Simulation summary

At the GGA-PBEsol level, CdSnS2 (space group P-4m2) shows a hole effective mass (harmonic mean over directions) of 0.753 m_e.
At the MACE-MPA-0 (machine-learned potential) level, InGaNSb (space group R3m) shows a lowest zone-center optical phonon frequency (negative if imaginary) of 59.69 1/cm.
According to GGA-PBEsol, wurtzite zinc sulphide (space group P63mc) (at 2.5 GPa) has a cell parameter a of 3.745 Å, a lattice parameter c of 6.154 Å, a theoretical density of 4.330 g/cm³, an average nearest-neighbor distance of 2.297 Å, a min. Zn–1NN distance of 2.297 Å and a first-shell Zn bond distance (max.) of 2.300 Å. In experiments on ZnS (wurtzite 2H, P63mc) at ambient pressure, the density is 4.084 g/cm³ (X-ray density). In experiments on ZnS (wurtzite, P63mc) at ambient pressure, a = 3.811, c = 6.234 Å (artificial material, X-ray diffraction).
At the GGA-PBEsol level, Li4Zn4P3N (space group P-43m) shows a maximum zone-centre phonon frequency ω_max of the modelled cell of 428.1 1/cm.